Computed values

Ti3Rh4Ni intermetallic in P4/mmm, No. 123
functional: PET-OMat-S (machine-learned potential)
C44: 69.77 GPa
VRH Poisson's ratio: 0.363
polycrystalline longitudinal elastic wave velocity v_l: 5.444 km/s
isotropic aggregate V_S: 2.527 km/s
Θ_D (elastic): 348.9 K

HfTa2N (hafnium tantalum nitride) in P4/nmm, No. 129
functional: PET-OMAD-S (machine-learned potential)
C44: 78.51 GPa
VRH Poisson's ratio: 0.340
polycrystalline longitudinal elastic wave velocity v_l: 4.374 km/s
isotropic aggregate V_S: 2.152 km/s
Θ_D (elastic): 293.3 K

Co4PtAl5 intermetallic in P4/mmm, No. 123
functional: SevenNet-l3i5 (machine-learned potential)
C44: 88.05 GPa
VRH Poisson's ratio: 0.341
polycrystalline longitudinal elastic wave velocity v_l: 5.935 km/s
isotropic aggregate V_S: 2.916 km/s
Θ_D (elastic): 423.6 K

B2 PdIn
functional: r²SCAN
C44: 55.52 GPa
VRH Poisson's ratio: 0.382
polycrystalline longitudinal elastic wave velocity v_l: 4.103 km/s
isotropic aggregate V_S: 1.795 km/s
Θ_D (elastic): 232.8 K